Calculated properties

Ta10NiIr (P-1)
functional: r2SCAN meta-GGA
remark: doubtful: the cell and its end members may not have kept one structure
mixing energy relative to Ta5Ir and Ta5Ni in the C2/m structure: -2.692 meV/atom